TlCuMnS2 (No. 119) by r²SCAN => ΔE_hull 0.0 meV atom⁻¹, cohesive energy of the solid 3.70 eV atom⁻¹, volumetric mass density 6.24 g/cm3, ΔH_f (incl. SOC) -0.644 eV atom⁻¹
KFeZrSe3 (No. 11) by r2SCAN+rVV10 => ΔE_hull 0.0 meV atom⁻¹, cohesive energy of the solid 4.58 eV atom⁻¹, volumetric mass density 4.72 g/cm3